Computed values

| compound | case | method | remark | result |
|---|---|---|---|---|
| an O vacancy near the interface of SiO2 on Ge(001) | 0.5 Å into the amorphous SiO2 from interface 1, total charge 0, reaction: Si-Ge + H2O → Si-OH + H-Ge | HISS | one path at one site in one model; may include a change elsewhere in the stack; more than one step, with one saddle converged; not checked against measurements | forward barrier 1.01 eV; reverse barrier 1.58 eV |
| an O vacancy near the interface of SiO2 on Si(001) (model 2) | 1.4 Å into the Si from interface 1, total charge 0, reaction: Si-Si + HCl → Si-Cl + H-Si | r2SCAN+rVV10 | one path at one site in one model; may include a change elsewhere in the stack; not checked against measurements | forward barrier 1.30 eV; reverse barrier 1.34 eV; reaction energy (final less initial state) -0.04 eV |
| normal Al-O bond near the interface of a-Al2O3 on a MoS2 monolayer | 2.1 Å into the amorphous Al2O3 from interface 1, total charge 0, reaction: Al-O + H2 → Al-H + H-O | HISS | one path at one site in one model; may include a change elsewhere in the stack; not checked against measurements | forward barrier 1.72 eV |
| O vacancy near the interface of SiO2 on the polar faces of GaN | 6.1 Å into the amorphous SiO2 from interface 1, the Ga face, (0001), of GaN against SiO2, total charge 0, reaction: Si-Si + a free H atom → Si• + H-Si, or a bridge of H | r2SCAN | one path at one site in one model; the start was held apart, and is no minimum; a doubtful saddle; no saddle lies above both ends; not checked against measurements | forward barrier 0.00 eV |
| As_2O≡Ga• centre near the interface of Al2O3 on cation-terminated In0.5Ga0.5As(001) | 0.5 Å into the In0.5Ga0.5As from interface 1, the upper cation-terminated (001) face of In0.5Ga0.5As against Al2O3, total charge 0, reaction: among the atoms of Ga• + NH3, a step that breaks N-H and forms Ga-H and Al-O | HISS | one path at one site in one model; a more direct path may be much lower; an end point may not be fully relaxed; not checked against measurements | forward barrier 1.82 eV |
| regular O atom near the interface of SiO2 on 4H-SiC(1-100) | 1.1 Å into the amorphous SiO2 from interface 1, total charge +1, reaction: H in a bond of the channel → H on the interface's O | HISS | one path at one site in one model; not checked against measurements | forward barrier 1.36 eV; reverse barrier 2.19 eV; reaction energy (final less initial state) -0.84 eV |
| •Si≡Si3 defect near the HfSiO4/Si(001) interface | 0.5 Å into the Si from interface 2, the lower (001) face of Si against HfSiO4, total charge 0, reaction: Si• + H2O → Si-OH + H | HSE06 | one path at one site in one model; the released atom ends up bonded, not free; an end point may not be fully relaxed; more than one step, with one saddle converged; the path dips below its start; not checked against measurements | forward barrier 0.93 eV |
| an As dangling bond (backed by two Ga) near the interface of Al2O3 on As-terminated GaAs(001) | 0.7 Å into the GaAs from interface 1, the upper As-terminated (001) face of GaAs against Al2O3, total charge -1, reaction: As-H + H in a bond of the channel → bare As + H2 | HSE06 | one path at one site in one model; the bonds that change differ from those named; the H2 is bound to the site; an end point may not be fully relaxed; more than one step, with one saddle converged; not checked against measurements | forward barrier 1.59 eV |
| near-interface O vacancy in GeO2/Ge(001) | 1.9 Å into the amorphous GeO2 from interface 1, total charge 0, reaction: Ge-Ge + H2O → Ge-OH + H-Ge | r2SCAN+rVV10 | one path at one site in one model; may include a change elsewhere in the stack; not checked against measurements | forward barrier 1.64 eV |
| Si₂Ge≡Ge• centre near the SiO2/relaxed Si0.5Ge0.5(001) interface | 0.9 Å into the Si0.5Ge0.5 from interface 1, total charge 0, reaction: Ge-H → bare Ge + H in a nearby bond | HISS | one path at one site in one model; the same calculation in HSE06 missed its lab check | forward barrier 2.47 eV |
| near-interface Si dangling bond with three C back-bonds at Al2O3/4H-SiC(0001) | 0.8 Å into the 4H-SiC from interface 1, the Si face, (0001), of 4H-SiC against Al2O3, total charge 0, reaction: Si• + NH3 → Si-NH2 + H | r2SCAN | one path at one site in one model; an end point may not be fully relaxed; more than one step, with one saddle converged; the path dips below its start; not checked against measurements | forward barrier 0.61 eV |
| threefold-coordinated Ga atom with one dangling bond and three N neighbours, near the interface between SiO2 and the polar faces of Al0.25Ga0.75N | 0.6 Å into the Al0.25Ga0.75N from interface 1, the metal face, (0001), of Al0.25Ga0.75N against SiO2, total charge 0, reaction: among the atoms of Ga-H + NH3, a step that breaks Ga-H, Ga-O and N-H and forms Al-N, Al-H, Ga-O and H-H | r2SCAN | one path at one site in one model; a more direct path may be much lower; the H2 is bound to the site; not checked against measurements | forward barrier 1.92 eV; reverse barrier 0.77 eV |
| an O vacancy near the interface of amorphous La2O3 on amorphous SiO2 | 1.2 Å into the amorphous SiO2 from interface 1, total charge 0, reaction: Si-Si + H2 → Si-H + H-Si | HISS | one path at one site in one model; may include a change elsewhere in the stack; not checked against measurements | forward barrier 2.31 eV; reverse barrier 2.96 eV; reaction energy (final less initial state) -0.65 eV |
| a Ge dangling bond (backed by two Ge and one O) near the interface of Al2O3 on Ge(001) | 0.3 Å into the Ge from interface 2, the lower (001) face of Ge against Al2O3, total charge 0, reaction: Ge-H → H in one of that atom's back bonds | RPBE | one path at one site in one model; not checked against measurements | forward barrier 0.73 eV |
| regular Si-O bond near the a-Hf0.5Zr0.5O2/a-SiO2 interface | 1.5 Å into the amorphous SiO2 from interface 1, total charge 0, reaction: Si-O + H2 → Si-H + H-O | r2SCAN | one path at one site in one model; not checked against measurements | forward barrier 0.74 eV; reverse barrier 0.84 eV; reaction energy (final less initial state) -0.10 eV |
| dangling bond on an N atom bonded to three Ga, near the Al2O3–GaN(0001) interface | 1.0 Å into the GaN from interface 2, the N face, (000-1), of GaN against Al2O3, total charge 0, reaction: N-H + H′2 → N-H′ + HH′ | r2SCAN+rVV10 | one path at one site in one model; not checked against measurements | forward barrier 3.09 eV; reverse barrier 3.09 eV; reaction energy (final less initial state) 0.00 eV |